First-principles data

We ran HSE06 with spin–orbit coupling on p-type carriers in monoclinic S3 Sb2 (C2/m) and found that its S at carrier concentration 1e+18 cm⁻³ and T = 900 K is 733 μV K⁻¹, its S at carrier concentration 1e+19 cm⁻³ and T = 900 K is 535 μV K⁻¹, its S at carrier concentration 1e+20 cm⁻³ and T = 900 K is 337 μV K⁻¹ and its S at carrier concentration 1e+21 cm⁻³ and T = 900 K is 141 μV K⁻¹.